Calculated properties

CHCC(O)CCHCHC adsorbed on the Ir (111) facet was studied in rev-vdW-DF2, where its adsorbate net charge from Bader charge analysis equals -0.83 e, its Δφ on adsorption at 1.03 nm² per adsorbate equals -0.10 eV and its harmonic ν_max of the adsorbate equals 3042 1/cm.
Within rev-vdW-DF2, cyclo-[C(C(C)(CH3))CHCHC(CH)CHCH] on Ru(10-11) is found to have an adsorbate net charge from Bader charge analysis of -1.18 e, a Δφ on adsorption at 1.59 nm² per adsorbate of -0.68 eV and a harmonic ν_max of the adsorbate of 3067 1/cm.